First-principles data

When the boron self-interstitial (B_i) in zincblende boron nitride (spin magnetic moments of 0 and 1 μB in charge states +1 and 0, respectively, metastable in charge state +1) is calculated with DD-r2SCAN (remark: such values missed their lab check), the relaxation energy (charge +1, from the geometry of charge 0) is 1.10 eV and the relaxation energy (charge 0, from the geometry of charge +1) is 2.55 eV.

We ran HSE06 on interstitial Ni in rutile MgF2 (P42/mnm) (remark: a lower state may be missing; this method missed its lab check) and found that its highest stable charge is 2 e and its lowest stable charge is -1 e.